Simulation summary

formula & case & functional & remark & result \\
\hline
hydroxylated α-Al2O3(0001), with 15.3 bridging OH per nm² & reaction Co(CO)3(NO) → Co(CO)2(NO)* + CO (neutral ligand's displacement), 1.37 nm² cell & r2SCAN+rVV10 & not checked against measurements & E$_{ads}$ before reaction (negative = bound) -0.51 eV; reaction energy ΔE, separated reactants → separated products 0.50 eV; E$_{rxn}$ at the most stable site found (separated products vs. separated reactants) 0.45 eV; E$_{rxn}$ with the gaseous product still adsorbed, relative to the separated reactants 0.26 eV; energy of desorption of the gaseous product 0.24 eV \\
hydroxylated (101) surface of α-cristobalite SiO$_2$, 4.9 OH nm⁻², all single silanols & reaction O-Mn(iPr-amd)* + HCOOH → O-Mn(O2CH)* + HiPr-amd (co-reactant's ligand exchange; following O-H* + Mn(iPr-amd)2 → O-Mn(iPr-amd)* + HiPr-amd; the grafted Mn is bonded to one O and one OH of the surface; iPr-amd = N,N'-diisopropylacetamidinato), 1.63 nm² surface cell & r2SCAN+rVV10 & not checked against measurements & E$_{ads}$ before reaction (negative = bound) -0.78 eV; reaction energy ΔE, separated reactants → separated products -0.07 eV; E$_{rxn}$ at the most stable site found (separated products vs. separated reactants) -0.21 eV; E$_{rxn}$ with the gaseous product still adsorbed, relative to the separated reactants -1.76 eV; energy of desorption of the gaseous product 1.69 eV \\
H/Ge(100)-(2×1) with H-Ge-Ge-H dimers & etch step (*Ge)2(*GeH)GeF + HF(g) → (*Ge)2GeF2 + *GeH2 (HF breaking the Ge-Ge dimer bond), 1.28 nm² surface cell & HSE06-D3(BJ)//r2SCAN+rVV10 & not checked against measurements & adsorption energy E$_{ads}$ before reaction (negative = exothermic) -0.49 eV \\
H/Si(100)-(2×1) with H-Si-Si-H dimers & etch step Br2(g) → Br (on a further Si) + Br (on a further Si), with the surface's Si-Si parted, and Si-H formed (the first reaction of Br2 near the Si-Si back bond of (*Si)SiBr3; once the site has reacted with 2 HBr), 1.18 nm² surface cell & HSE06-D3(BJ)//r2SCAN+rVV10 & not checked against measurements & adsorption energy E$_{ads}$ before reaction (negative = exothermic) -0.45 eV; product energy minus the sum of the isolated reactant energies -0.82 eV \\